Simulation summary

rev-vdW-DF2 run on SiH2I2* dissociation to SiHI2* and H* on CH3CH(CH3)O-precovered (4.4 nm⁻²), Si-terminated C54-TiSi2(111), A = 1.36 nm² (remark: not checked against measurements; the surface itself rearranges; the layer rearranges into a lower form than its reference; an adsorbed state may be short-lived; the layer rearranges into a higher form than its reference, and a lower one may exist; the layer has a lower arrangement that the search missed; the search may have missed a lower arrangement of the layer) finished: reaction energy E_rxn, non-interacting separate adsorbates = 0.61 eV
HSE06-D3(BJ)//r2SCAN+rVV10 run on Ge(110) surface with its remaining dangling bonds terminated by H, reaction F* + H* → HF(g) (recombinative desorption) at two top atoms that face each other across a trough (Ge-F and Sn-H), surface supercell of 1.36 nm² (remark: not checked against measurements) finished: E_rxn to fully separated products = 1.69 eV, reaction energy, final state = products on the surface before desorption = 1.15 eV, ΔE_des of the gaseous product = 0.54 eV
r2SCAN+rVV10 run on a-MgAl2O4, reaction Mg-O + HF → Mg-F + H-O of one molecule with one Mg-O bond, averaged over 3 representative bonds (remark: this method missed its lab check on reaction energies; a learned potential made the glass; the search is unsure in glasses with a metal; many such bonds gave no path) finished: reaction energy ΔE referenced to the isolated molecule and the bare glass, negative if favorable = -0.87 eV
r2SCAN+rVV10//rev-vdW-DF2 run on the reaction Hf(NH2)I3* → HfI3* + NH2* on Hf/N-terminated HfN(100) (remark: this method puts whole depositions too far uphill) finished: reaction energy E_rxn, non-interacting separate adsorbates = 1.21 eV
optB88-vdW//rev-vdW-DF2 run on decomposition of surface-bound CF3CO to surface-bound CCF3 and O on Ir(111) already carrying 5.8 O adatoms per nm², A = 1.03 nm² (remark: not checked against measurements) finished: reaction energy E_rxn, non-interacting separate adsorbates = 0.27 eV
ωB97M-V//r2SCAN+rVV10 run on α-cristobalite SiO2(101) with single silanols (one OH per surface Si) at 4.9 per nm², reaction O-Co(EtCp)* + H2O → O-Co(OH)* + EtCpH (co-reactant's ligand exchange; following O-H* + Co(EtCp)2 → O-Co(EtCp)* + EtCpH; the grafted Co is bonded to one O and one OH of the surface), surface supercell of 1.63 nm² (remark: not checked against measurements) finished: energy of the separated products relative to the separated reactants = 0.77 eV, reaction energy to the adsorbed product state, referenced to the separated reactants, before desorption = -0.24 eV, ΔE_des of the gaseous product = 1.01 eV
r2SCAN on r2SCAN+rVV10 geometries run on amorphous carbon-doped silicon oxide (SiCOH) with a methyl/Si molar ratio of one third (represented by Si30C10O55H30), reaction Si-CH3 + HBr → Si-Br + CH4 of one molecule with one Si-CH3 bond, at one 1.84 Å Si–C linkage selected for a low-energy saddle point, target Si bonded to 3 O and 1 C, leaving C to 3 H and 1 Si, with Si–C–X angles of 111°, 111° and 111° (remark: the same calculation in r2SCAN+rVV10 missed its lab check on reaction energies; the glass is a bond-switching model) finished: final-state energy relative to the free reactant molecule and pristine glass (by-product in the gas phase, negative if exoergic) = -0.95 eV
r2SCAN+rVV10//rev-vdW-DF2 run on decomposition of surface-bound OC(O)CHC(O)O to surface-bound OC(O)CHCO and oxygen adatom on Pt(111) (remark: not checked against measurements) finished: reaction energy E_rxn, non-interacting separate adsorbates = 0.04 eV
RPBE//rev-vdW-DF2 run on the reaction Ni(tmeda)(C2H5)Cl* → Ni(tmeda)Cl* + C2H5* on Al-terminated NiAl(100), tmeda: tetramethylethylenediamine (remark: this method puts whole depositions too far uphill; a bond is so stretched that an adsorbate may be little more than its pieces; a pose with a barely broken bond is lower) finished: reaction energy E_rxn, non-interacting separate adsorbates = -2.49 eV
rev-vdW-DF2//r2SCAN+rVV10 run on chlorinated α-Al2O3(0001) with 5.1 terminal Cl and 5.1 bridging OH per nm², reaction O-H* + WF6 → O-WF5* + HF (first ligand exchange), simulation cell of area 1.37 nm² (remark: not checked against measurements; other bonds change too) finished: reaction energy with reactants and products at infinite separation = 1.89 eV, ΔE_rxn from separated reactants to products still adsorbed on the surface = 1.51 eV, energy required to desorb the gaseous product = 0.39 eV
RPBE//rev-vdW-DF2 run on the reaction Rh(cyclo[CH2CHCHCHCHCH])(MeCp)* → Rh(MeCp)* + cyclo[CH2CHCHCHCHCH]* on Rh(100) (remark: this method puts whole depositions too far uphill; a bond is so stretched that an adsorbate may be little more than its pieces; a ligand is bound by another atom than usual; an adsorbate's ring lies on the surface, and has nearly left its metal) finished: reaction energy E_rxn, non-interacting separate adsorbates = -0.37 eV
RPBE//rev-vdW-DF2 run on loss of one H atom from adsorbed CH3CH2CHC to the Co/Si-terminated CoSi2(110) surface, leaving CH3CHCHC* and H* (remark: not checked against measurements) finished: reaction energy E_rxn, non-interacting separate adsorbates = 0.62 eV
ωB97M-V//r2SCAN+rVV10 run on ZnF2(110) carrying one additional ZnF2 formula unit, ligand transfer F* + SiHCl(CH3)2 → Cl* + SiHF(CH3)2, which hands Cl to the added Zn atom (originally bonded to 5 F), cell area 1.65 nm² (remark: not checked against measurements; the product has a lower form) finished: ΔE (separated reactants → separated products) = -0.46 eV, energy change on desorption of the gaseous product = 1.08 eV
r2SCAN+rVV10//rev-vdW-DF2 run on AlHCl2* → AlCl2* + H* on D0₂₃-ZrAl3(110), Al-terminated (remark: this method puts whole depositions too far uphill) finished: reaction energy E_rxn, non-interacting separate adsorbates = 0.20 eV
r2SCAN+rVV10 run on Si(110) surface with each topmost Si atom bonded to one H atom, etch step (*Si)(*SiH)2SiH + F(g) → (*Si)(*SiH)2Si• + HF(g) (F• taking H), in-plane cell area of 1.25 nm² (remark: not checked against measurements) finished: ΔE_rxn with reactants and products at infinite separation = -2.50 eV, E(adsorbed products) − E(separated reactants) = -2.70 eV, E_des of the gaseous product = 0.20 eV
HSE06-D3(BJ)//r2SCAN+rVV10 run on hydroxylated ZrO2(-111) of the monoclinic phase, with 4.5 bridging OH groups per nm², reaction O-H* + ZnEt2 → O-ZnEt* + C2H6 (first ligand exchange), simulation cell of area 1.33 nm² (remark: not checked against measurements) finished: reaction energy with reactants and products at infinite separation = -1.34 eV, ΔE from infinitely separated reactants to infinitely separated products for the best of the sites tested = -1.82 eV, ΔE_rxn from separated reactants to products still adsorbed on the surface = -1.64 eV, energy required to desorb the gaseous product = 0.30 eV
rev-vdW-DF2 on r2SCAN+rVV10 geometries run on Si22C22O33H66 model of organosilicate glass (SiCOH) with a methyl-to-silicon ratio of 1, reaction Si-CH3 + CH3OH → Si-OCH3 + CH4 of one molecule with one Si-CH3 bond, averaged over 3 representative bonds (remark: the same calculation in r2SCAN+rVV10 missed its lab check on reaction energies; the glass is a bond-switching model) finished: final-state energy relative to the free reactant molecule and pristine glass (by-product in the gas phase, negative if exoergic) = -1.16 eV
r2SCAN+rVV10 run on a-InGaZnO4, reaction In-O + H2 → In-H + H-O of one molecule with one In-O bond, one typical site: 2.19 Å bond, attacked In with 6 O neighbors, leaving O with 4 In neighbors, angles to the bond 108°, 112° and 139° (remark: this method missed its lab check on reaction energies; a learned potential made the glass; other bonds change too; the search is unsure in glasses with a metal; reducing the cations instead may be far more favourable) finished: reaction energy ΔE referenced to the isolated molecule and the bare glass, negative if favorable = 1.30 eV
r2SCAN+rVV10//rev-vdW-DF2 run on reaction Ru(C6H6)(chd)* → Ru(chd)* + C6H6* on Al/Ru-terminated RuAl(110), chd: 1,3-cyclohexadiene (remark: this method puts whole depositions too far uphill; the slab's lower magnetic state isn't used) finished: reaction energy E_rxn, non-interacting separate adsorbates = -2.44 eV
RPBE//rev-vdW-DF2 run on the reaction Ta(CH3OH)(CH3O)4(NH2)* → Ta(CH3O)4(NH2)* + CH3OH* on N-terminated ε-TaN(10-11) (remark: this method puts whole depositions too far uphill; a bond is so stretched that an adsorbate may be little more than its pieces) finished: reaction energy E_rxn, non-interacting separate adsorbates = -0.99 eV
RPBE//rev-vdW-DF2 run on HCOOH* → COOH* + H* on Mo(110) precovered with 2.7 CH2CHCH2/nm², A = 1.12 nm² (remark: not checked against measurements) finished: reaction energy E_rxn, non-interacting separate adsorbates = -0.70 eV
r2SCAN on r2SCAN+rVV10 geometries run on borophosphosilicate glass (Si28B6P4O75, B:P:Si = 3:2:14), reaction P-O + HCl → P-Cl + H-O of one molecule with one P-O bond, at one 1.57 Å bond between the attacked P (bonded to 4 O) and the leaving O (bonded to 1 P and 1 Si, bond angle 151°), selected for its low transition state (remark: the same calculation in r2SCAN+rVV10 missed its lab check on reaction energies; the glass is a bond-switching model) finished: reaction energy ΔE referenced to the isolated molecule and the bare glass, negative if favorable = 0.09 eV
r2SCAN+rVV10//rev-vdW-DF2 run on dissociation of adsorbed MoO(OH)Br2 into MoO2Br2* and H* on Si-terminated Mo5Si3(110) (remark: this method puts whole depositions too far uphill) finished: reaction energy E_rxn, non-interacting separate adsorbates = 0.10 eV
r2SCAN+rVV10 run on clean m-WO3(001), etch step HF(g) → F (on 1 W) + H (on 1 O) (HF splitting its H-F bond, starting over W and O), cell area 1.08 nm² (remark: not checked against measurements; the product is barely a minimum) finished: reaction energy from the separated reactants to the product = -0.80 eV